Q: What does DFT (r2SCAN) give for a neutral O vacancy (site 8 of 8) in ZrTiGe2O8 (space group Cm) (36-atom cell, from the pure elements) (remark: doubtful: it includes the strain energy of another functional's geometry)?
A: The defect formation energy is 5.75 eV.